{"compound": "gaseous Ta(NH2)3", "system": "name: triamidotantalum", "method": "PBE0-D3(BJ)//ωB97X-D3(BJ)", "remark": "not checked against measurements; more diffuse functions might bind the anion more; the ion is at best metastable", "adiabatic electron affinity [eV]": 0.04, "anion vertical detachment energy [eV]": 0.13}
{"compound": "F_O defect in amorphous InGaZnO4 with a low mass density of 4.75 g cm⁻³", "system": "charge -1, as a fluoride ion, with two electrons trapped near it, with F bonded to Ga at 1.96 Å, In at 2.29 Å", "method": "DFT-r2SCAN", "remark": "a learned potential made the glass; in a larger cell the conduction band may take its electrons; the ion has left its site, so it's more like an interstitial near a neutral vacancy", "highest harmonic wavenumber of the defect's atoms, with the host held [cm-1]": 372, "Bader charge of that F [e]": -0.81}
{"compound": "isolated neutral H–Al diatomic system", "system": "lowest-energy electronic solution found, head-on encounter, energy as ECM", "method": "scalar-relativistic LDA", "remark": "not checked against measurements", "distance of closest approach (at 1 eV) [Å]": 1.068, "distance of closest approach (at 3 eV) [Å]": 0.992, "distance of closest approach (at 10 eV) [Å]": 0.832, "distance of closest approach (at 30 eV) [Å]": 0.617, "distance of closest approach (at 100 eV) [Å]": 0.3634, "distance of closest approach (at 300 eV) [Å]": 0.212}
{"compound": "platinum monosilicide", "space_group": "No. 62", "system": "Ti_Si", "method": "RPBE", "remark": "not checked against measurements; the crystal distorts easily, so it may depend on the cell", "formation energy relative to that of Ti's most stable site (extreme Pt-rich limit, where a native defect costs no energy) [eV]": 0.46, "formation energy relative to that of Ti's most stable site (extreme Si-rich limit, where a native defect costs no energy) [eV]": 1.62, "formation energy relative to that of Ti's most stable site (chemical potentials midway between their two extremes) [eV]": 1.04}
{"compound": "complexation equilibrium [Sn(NH3)2(H2O)2]²⁺ + NH3 ⇄ [Sn(NH3)3(H2O)2]²⁺ in water", "method": "LC-ωPBE-D3(BJ)/SMD//B3LYP-D4 with no outer waters", "remark": "the same calculation in ωB97M-V/SMD missed its lab check; the method's mean absolute error on like measurements is 8.8 log units", "log10 of the binding constant at 25 °C": 3.9}
{"compound": "isolated neutral S–Xe diatomic system", "system": "pair energy minus the sum of the isolated-atom energies, lowest state found", "method": "scalar-relativistic LDA", "remark": "not checked against measurements", "interaction energy (0.6 Å apart) [eV]": 920.4, "interaction energy (0.7 Å apart) [eV]": 555.5, "interaction energy (0.8 Å apart) [eV]": 352.6, "interaction energy (0.9 Å apart) [eV]": 236.4, "interaction energy (1 Å apart) [eV]": 161.7, "interaction energy (1.1 Å apart) [eV]": 111.0}
{"compound": "HF adsorbed on the Ir (111) facet", "method": "optB88-vdW//rev-vdW-DF2", "remark": "the same calculation in rev-vdW-DF2 missed its lab check on binding energies", "harmonic free energy of adsorption at 10 Pa (200 °C) [eV]": 0.70, "harmonic free energy of adsorption at 10 Pa (300 °C) [eV]": 0.87, "harmonic free energy of adsorption at 10 Pa (400 °C) [eV]": 1.05}
{"compound": "monoclinic (P21/c) HfO2 with La on 6.25% of the cation sites and compensating vacancies on 1.56% of the O sites", "system": "stress-free, one quasi-random Hf30La2O63 cell", "method": "DFT-PBEsol", "mean static permittivity (at fixed strain)": 19.0, "lowest principal static permittivity (at fixed strain)": 15.9, "middle principal static permittivity (at fixed strain)": 19.9, "highest principal static permittivity (at fixed strain)": 21.3}
{"compound": "silicon (001) (clean, 2x1 reconstruction)", "system": "band of the Si-Si stretch of SiH2 bonded to Si (one mode per cell) at the reacting site after the step Si2H6(g) → Si2H5* + H* (at the two atoms of one dimer (bare Si and bare Ge)), 2.4 nm² surface cell", "method": "r2SCAN+rVV10", "remark": "not checked against measurements; this method's intensities are noisy on Si and Ge, and weak ones by twofold or more; the product may have lower forms", "infrared intensity (per cell, field normal to the surface) [km/mol]": 1.4}
{"compound": "5-layer stack of InSe in AbbA BccB AbbA BccB AbbA stacking", "system": "site letters run upward through the stack, cations lowercase and anions uppercase", "method": "HSE06 on r2SCAN+rVV10 geometries", "remark": "not checked against measurements", "valence band maximum relative to the vacuum above (at 0.09 of the way from Γ to M) [eV]": -5.879, "share of the valence band maximum on layer 1 from the bottom [%]": 10, "share of the valence band maximum on layer 2 from the bottom [%]": 24, "share of the valence band maximum on layer 3 from the bottom [%]": 33, "share of the valence band maximum on layer 4 from the bottom [%]": 24, "share of the valence band maximum on layer 5 from the bottom [%]": 10}
{"compound": "single Na atom on Se-deficient freestanding monolayer 1T-PtSe2, with a closest pair of Se atoms removed from the top and bottom surfaces", "method": "r2SCAN+rVV10", "remark": "not checked against measurements", "barrier to pass through the sheet from where it lands [eV]": 1.71}
{"compound": "amorphous In-Zn-O with In:Zn = 1:1", "system": "O atom (bonded to 3 In and 1 Zn; 3.91 Å from the defect) at interstitial H (charge -1; as a hydroxyl; nearest metals In at 2.6 Å, In at 2.7 Å, In at 2.7 Å, Zn at 2.9 Å and Zn at 3.1 Å)", "method": "HSE06 on r2SCAN geometries", "remark": "such values missed their lab check; a learned potential made the glass; metals trap two of the electrons, and in HSE06 such forms are almost never as stable as charge +1; includes a lasting rearrangement of the glass", "quadrupole coupling C_Q of ¹⁷O [MHz]": -1.75}
{"compound": "the reaction SiHI2* → SiI2* + H* on Ru/Si-terminated CsCl-type RuSi(110)", "method": "rev-vdW-DF2", "remark": "not checked against measurements", "reaction energy (each species adsorbed separately) [eV]": 0.46}
{"compound": "AlN(10-10) (clean surface)", "system": "surface Al atom (bonded to 3 N, and to C of the adsorbate; 0.1 Å above the adsorbate-free surface's top heavy atom) beside reacted AlMe3 (split into C2H6Al (on Al and N) and CH3 (on Al)), adsorbed at an areal density of 1.08/nm²", "method": "r2SCAN on r2SCAN+rVV10 geometries", "remark": "other products may be lower", "Bader charge of Al (ground state) [e]": 2.37, "Bader charge of Al (with the core hole, counting its charge) [e]": 2.55}
{"compound": "CH3CHNC(CH3)NC(CH2)CH3* → CH3C(CH2)NC(CH3)NCCH3* + H* step on the Ni-terminated δ-Ni2Si(100) slab (axes b < a < c)", "method": "harmonic transition-state theory on rev-vdW-DF2", "remark": "this method missed its lab check on barriers", "log10 of the forward rate constant in s⁻¹ (200 °C)": 4.4, "log10 of the forward rate constant in s⁻¹ (300 °C)": 6.0, "log10 of the forward rate constant in s⁻¹ (400 °C)": 7.2, "log10 of the backward rate constant in s⁻¹ (300 °C, per site at unit coverages)": 8.5, "log10 of the reaction probability per collision from the gas (300 °C)": 0.0}
{"compound": "β-Si3N4(0001) with 6.0 NH2 and 6.0 NH per nm²", "system": "band of the rock of CH3 bonded to Si (the highest in wavenumber of 3 such; 2 modes per cell) at the reacting site after the step N-H* + SiMe2(NMe2)2 → N-SiMe2(NMe2)* + HNMe2, 1.5 nm² cell", "method": "r2SCAN+rVV10", "remark": "not checked against measurements; the product may have lower forms", "infrared intensity (per cell, field normal to the surface) [km/mol]": 1.3}